[AM05] tetragonal CoMo in P4/mmm (remark: doubtful: it includes the strain energy of another functional's geometry): energy of formation = 0.00 eV per atom
[PBE] tetragonal ordered Ga0.8Al0.2P in I-4: elastic constant C13 = 54.15 GPa, elastic constant C33 = 125.2 GPa, elastic constant C44 = 63.71 GPa, Poisson's ratio (Hill average) = 0.234, Vickers hardness (empirical estimate) = 7.604 GPa, longitudinal speed of sound in a polycrystal = 6.285 km/s
[r2SCAN] tetragonal CuAgCo2 in P4mm: density of states within about 0.2 eV of the Fermi level = 0.681 states/eV per atom, mean Fermi velocity = 4.170 10⁵ m/s, spin polarisation near the Fermi level = -58.03 %, largest spin moment on one atom = 1.964 μB
[PW91] tetragonal hafnium silicate in I4_1/amd, (110) surface plane, slab thickness = 7.0 Å: electron affinity = 3.59 eV
[PBEsol] orthorhombic ordered Mg0.75Zn0.25O in Pmm2, Cl_O (site 4 of 4), 1 in every 16 substituted: computed widest gap near the Fermi level = 1.762 eV, computed gap between filled and empty levels = 0.000 eV
[optB88-vdW] stannite CZTSe, In_Sn, 1 in every 4 substituted: computed gap between filled and empty levels = 0.000 eV
[HSE06+D3(BJ)] moissanite-6H (silicon carbide): computed widest gap near the Fermi level = 2.946 eV, computed gap between filled and empty levels = 2.946 eV [lab value: band gap 2.86 eV (α (mainly 6H), 298 K)]
[LAK] tetragonal Ga2InB2P5 in I-4m2, (100) surface plane, slab thickness = 7.2 Å: work function = 4.91 eV
[optB88-vdW] orthorhombic Cu5Ni in Cmmm, (010) surface plane, slab thickness = 21.2 Å: work function = 4.77 eV
[PBEsol] TaNbCN in Pmm2, neutral H interstitial, 32-atom cell, from the pure elements: defect formation energy = -0.11 eV
[HSE06@PBE] 1T-hafnium disulfide in P-3m1, atomically thin sheet, 1L: ionization potential = 6.89 eV
[PBEsol] NiZr, (010)-cut slab, around 10 Å in thickness: work function = 3.67 eV
[PET-OMAD-S (machine-learned potential)] rhombohedral Sn2Si2Ge3C in R3m: bulk modulus = 74 GPa
[r2SCAN] α-thallium, (0001) surface plane, slab thickness = 11.1 Å: density of states within about 0.2 eV of the Fermi level = 0.427 states/eV per atom
[PBE] ZrHfSeS3, atomically thin sheet: ionization potential = 6.00 eV
[PBEsol] FeSi-type GaPt, (001) surface plane, slab thickness = 9.9 Å: density of states within about 0.2 eV of the Fermi level = 0.319 states/eV per atom